With optB88-vdW, we obtain for H-phase AlCTi₂ a density of states within about 0.2 eV of the Fermi energy of 0.357 states/eV per atom. Calculations on Mn₆NO in #148 with SevenNet-l3i5 (machine-learned potential) (remark: not the ground state) yield an elastic stiffness constant C44 of 130.4 GPa, a νH of 0.234, a polycrystalline longitudinal elastic wave velocity vl of 6.822 km/s, an isotropic aggregate VS of 4.022 km/s and a Debye temperature from elastic wave velocities of 584.7 K. Calculations on LaZnAl intermetallic in #186 with DFT-PBEsol yield a crystallographic density Dx of 5.574 g/cm³, a nearest-neighbor distance averaged over all atoms of 2.825 Å, a lattice constant a of 4.584 Å, a c lattice constant of 7.572 Å and a mean distance between the aluminum site and the 3 closest atoms of 2.688 Å. Calculations on La₂Pd₄GaAl₃ intermetallic in #115 (uniaxially strained by -3.6% along [001]) with DFT-r2SCAN yield a lattice constant a of 4.520 Å, a c lattice constant of 9.589 Å, a crystallographic density Dx of 7.241 g/cm³, a nearest-neighbor distance averaged over all atoms of 2.653 Å, a minimum distance from Pd to its nearest neighbors of 2.452 Å and a largest Pd–ligand distance in the first coordination shell of 2.560 Å. With DFT-HSE06, we obtain for Hf₄Ag₃PdCu₄ intermetallic in #38 a theoretical Eg of 0.0 eV. With DFT-r2SCAN, we obtain for VO₂ (vanadium oxide) in #205 (using the SnO₂ cell parameters) a density of states within about 0.4 eV of the Fermi energy of 0.701 states/eV per atom, a near-EF spin polarization of 100 % and a largest single-site spin moment (m_max) of 1.434 Bohr magnetons. With DFT-r2SCAN, we obtain for Au4Si2TeSe5 in Cm an E_form of -0.1 eV/atom. Calculations on Y4Zn2Al in R-3m with DFT-PBEsol yield a volume per atom of 24 Å³ per atom. Calculations on C₈H₁₂Cl₄N₄O₂V₂ in #2 (external pressure of 1 GPa) with r2SCAN+D3(BJ) yield a magnetic moment of 0.1 μB per atom. With DD-RSH-CAM, we obtain for AgBC4N4 in P-43m a theoretical lowest direct bandgap of 8.739 eV. With DFT-PBEsol, we obtain for chalcopyrite-type CuN₂P ((100) biaxial strain, ε = -0.8%) an E_strain of 1.472 meV/atom and a direction-averaged in-plane stress σip (positive for tension) of -2.571 GPa. Calculations on ordered SrSe₀.₅Te₀.₅ in #129 with DD-r2SCANH yield a theoretical lowest direct bandgap of 3.160 eV. With DD-r2SCANH, we obtain for Al2TaPO8 in Cmmm (at 6 GPa) a theoretical lowest direct bandgap of 4.077 eV. With rSCAN, we obtain for Sr2BiSbO6 in R-3 (at 4 GPa) a reciprocal of the direction-averaged inverse hole effective mass of 1.034 m₀. With DFT-PBEsol, we obtain for Cr₃PtN (chromium platinum nitride) in #115 a lattice constant a of 3.796 Å, a c lattice constant of 3.839 Å, a crystallographic density Dx of 10.96 g/cm³ and a nearest-neighbor distance averaged over all atoms of 2.049 Å. With MACE-MPA-0 (machine-learned potential), we obtain for Ir3Rh3Al2 in Pmmm a volume per atom of 14 Å³ per atom. With HSE06+D3, we obtain for CF4 in C2/c (at 8 GPa) a volume per atom of 10 Å³ per atom. With MACE-MPA-0 (machine-learned potential), we obtain for WCr₂PtN (tungsten chromium platinum nitride) in #123 an E_form of -0.4 eV/atom. Calculations on Mn3Co4Ge in Fmmm with DFT-r2SCAN yield a magnetic moment of 1.6 μB per atom. Calculations on CdMg₂ZnS₄ (cadmium magnesium zinc sulfide) in #156 with AM05 yield a volume per atom of 23 Å³ per atom. With DFT-PBEsol, we obtain for Zr₅Ru₄Co intermetallic in #123 a crystallographic density Dx of 9.197 g/cm³, a nearest-neighbor distance averaged over all atoms of 2.778 Å, a lattice constant a of 3.227 Å, a c lattice constant of 15.94 Å and a Ru-site bond distance averaged over the first neighbor shell of 2.907 Å. Calculations on Ba₂IrHgN (barium iridium mercury nitride) in #123 with DFT (LDA) (remark: without LO-TO splitting) yield a maximum zone-center phonon frequency (no LO-TO splitting) of 827 1/cm. With HSE12, we obtain for GaInSTe in #160 a theoretical Eg of 1.6 eV. Calculations on BeGeLiNaSe₄ in #82 (uniaxially strained by +1% along [001]) with DFT-HSE06 yield a theoretical lowest direct bandgap of 3.464 eV, a reciprocal of the direction-averaged inverse hole effective mass of 0.612 m₀, an E_strain of 0.106 meV/atom and a stress along the uniaxial loading direction (positive for tension) of 0.164 GPa. With PBEsol+DMFT, we obtain for Ba₂MnMoO₆ (barium manganese molybdenum oxide) in #225 a maximum PM-phase persistent d-shell moment of 4.680 Bohr magnetons and a maximum instantaneous local moment of a d shell of 4.713 Bohr magnetons. Calculations on Mn3Sn in P63/mmc (at 6 GPa) with DFT-r2SCAN yield a magnetic moment of 2.7 μB per atom. With MS1, we obtain for Y₅Sn₃N₈ (yttrium tin nitride) in #166 a density of states within about 0.4 eV of the Fermi energy of 0.422 states/eV per atom. Calculations on SnV₂S₆ (tin vanadium sulfide) in #12 (collinear AFM, moments changing sign from one (010) plane to the next) with rev-vdW-DF2 yield a largest single-site spin moment (m_max) of 0.000 Bohr magnetons and a relative energy vs. FM start of 4.99 meV per V atom. Calculations on BaPtO₃ (barium platinum oxide) in #63 with QSGW yield a theoretical lowest direct bandgap of 3.036 eV. With r2SCAN+SOC, we obtain for La5Cu4Al in P4/mmm a volume per atom of 25 Å³ per atom. With HSE03+SOC, we obtain for SSnTe in #11 a theoretical Eg of 0.0 eV. Calculations on C₁₄H₁₆N₂S₆ in #2 (external pressure of 4 GPa) with r2SCAN+D3(BJ) yield a lattice constant a of 4.123 Å, a b lattice parameter of 9.154 Å, a c lattice constant of 9.602 Å, a crystallographic density Dx of 1.896 g/cm³ and a nearest-neighbor distance averaged over all atoms of 1.238 Å.